First-principles data

formula & system & functional & remark & result \\
\hline
amorphous Al2O3 surface with an OH density of 7.2 nm⁻² & reaction O-H* + WF6 → O-WF5* + HF at a full inhibitor layer of aniline (bound by aniline + OH* → C6H6N* + H2O; 4.5 per nm²), less one molecule per cell,, 1.11 nm² cell & rev-vdW-DF2//r2SCAN+rVV10 & not checked against measurements; one patch of a glass that a learned potential made; other bonds change too; the slab has a lower form & reaction energy (from the separated reactants to the separated products) 0.30 eV \\
(2×1)-reconstructed Ge(100) surface with each dimer atom capped by a single Br & etch step (*Ge)2GeBr2 + HF(g) → (*Ge)GeBr2F + *GeH (HF breaking the Ge-Ge back bond; once the site has reacted with 1 Br2), 1.28 nm² cell & r2SCAN+rVV10 & not checked against measurements; a ligand bridges two atoms, which the equation doesn't show; includes the strain of a crowded layer; other bonds change too & reaction energy (from the separated reactants to the product) 0.13 eV \\
hydrogenated amorphous silicon carbon nitride (SiCN:H) with 21 at.% H (model composition Si46N32C26H28) & reaction Si-C + HF → Si-F + H-C of one molecule with one Si-C bond, lowest found in a search over such bonds & r2SCAN+rVV10 & this method missed its lab check on reaction energies; the glass is a bond-switching model; this glass's gap and easiest reactions may be those of defects & reaction energy (from the free gas and the empty glass, negative if favourable) -2.38 eV \\
reaction chain-C6* → CCCC* + C2* on Al-terminated γ-TiAl(110) & chain-C6: a chain of bare carbon atoms & r2SCAN+rVV10//rev-vdW-DF2 & not checked against measurements; the slab's lower magnetic state isn't used & reaction energy (each species adsorbed separately) 0.62 eV \\
the reaction AlO* → Al* + O* on Al-terminated RuAl(100) & - & optB88-vdW//rev-vdW-DF2 & this method puts whole depositions too far uphill & reaction energy (each species adsorbed separately) 0.85 eV \\
the reaction SiCl3F* → SiCl2F* + Cl* on Si-terminated CoSi2(111) & - & optB88-vdW//rev-vdW-DF2 & not checked against measurements & reaction energy (each species adsorbed separately) -0.66 eV \\
cyclo[C(CHCH3)CHCHCHCHCH]* → cyclo[C(CHCH2)CHCHCHCHCH]* + H* on Ru(0001) & - & r2SCAN+rVV10//rev-vdW-DF2 & not checked against measurements & reaction energy (each species adsorbed separately) -0.46 eV \\
bare Si(100), with buckled dimers (p(2×2)) & reaction Ge2H6 → GeH3* + GeH3*, 1.18 nm² cell & r2SCAN+rVV10 & not checked against measurements; other bonds change too & reaction energy (from the separated reactants to the adsorbed products, with the surface annealed) -2.58 eV \\
hydroxylated monoclinic ZrO2(-111), with 4.5 bridging OH per nm² & reaction Hf(NO3)4 → Hf(NO3)3* + NO3*, 1.33 nm² cell & HSE06-D3(BJ)//r2SCAN+rVV10 & not checked against measurements & reaction energy (from the separated reactants to the adsorbed products, with the surface annealed) -3.64 eV \\
hydroxylated monoclinic HfO2(-111) with 2.3×10¹⁴ cm⁻² terminal and 2.3×10¹⁴ cm⁻² bridging OH groups & reaction O-H* + O-HfBr3* → (O)2HfBr2* + HBr (later ligand exchange; following O-H* + HfBr4 → O-HfBr3* + HBr; the grafted Hf is bonded to two O and one OH of the surface), 1.31 nm² cell & HSE06-D3(BJ)//r2SCAN+rVV10 & not checked against measurements; other bonds change too & reaction energy (to the separated products) 2.63 eV; reaction energy (to the adsorbed products, before desorption) 1.96 eV; desorption energy of the gaseous product 0.66 eV \\
pristine (100) surface of TiN & reaction Ru(EtCp)2 → C14H17Ru* + H* (by C-H scission, on the surface's metal atoms; Ru(EtCp)2 = bis(ethylcyclopentadienyl)ruthenium) at a full inhibitor layer of butanal (bound by butanal → C4H7O* + ½ H2; 5.6 per nm²), 1.78 nm² cell & optB88-vdW//r2SCAN+rVV10 & not checked against measurements & reaction energy (from the separated reactants to the adsorbed products) 2.01 eV \\
hydroxylated β-Ga2O3(010) surface (5.8 terminal OH nm⁻², 5.8 bridging OH nm⁻²) & reaction O-H* + ZnCl2 → O-ZnCl* + HCl (first ligand exchange), 1.37 nm² cell & ωB97M-V//r2SCAN+rVV10 & not checked against measurements & reaction energy (from the separated reactants to the separated products) -0.90 eV; reaction energy (from the separated reactants to the adsorbed products, before desorption) -1.28 eV; desorption energy of the gaseous product 0.38 eV \\
surface step TiF4* + H* ⟶ TiF3* + HF* on C54-type TiSi2(111) terminated by Si & - & rev-vdW-DF2 & this method puts whole depositions too far uphill & reaction energy (each species adsorbed separately) 1.01 eV \\
dissociation of adsorbed N(CH3)2 into adsorbed CH3NCH2 and an adsorbed H atom on Si-terminated IrSi(011) (axes b < a < c) & - & r2SCAN+rVV10//rev-vdW-DF2 & not checked against measurements & reaction energy (each species adsorbed separately) 0.13 eV \\
amorphous Ta2O5 surface with an OH density of 4.7 nm⁻² & reaction [C5H7O2]* + Ru(tmm)(CO)3 → [C5H7O2]Ru(tmm)(CO)2* + CO (Ru(tmm)(CO)3 = tricarbonyl(trimethylenemethane)ruthenium) at a full inhibitor layer of acetylacetone (enol) (bound by Hacac + OH* → C5H7O2* + H2O; 3.1 per nm²), 1.27 nm² cell & optB88-vdW//r2SCAN+rVV10 & not checked against measurements; one patch of a glass that a learned potential made; the slab has a lower form & reaction energy (from the separated reactants to the adsorbed products) 0.92 eV; reaction energy (from the separated reactants to the separated products) 0.93 eV \\
bare Mo(110) surface & reaction [C4H4N]* + MoCl5 → Cl* + [C4H4N]MoCl4* at a full inhibitor layer of pyrrole (bound by pyrrole → C4H4N* + ½ H2; 4.6 per nm²), 1.54 nm² cell & optB88-vdW//r2SCAN+rVV10 & not checked against measurements & reaction energy (from the separated reactants to the adsorbed products) -1.48 eV \\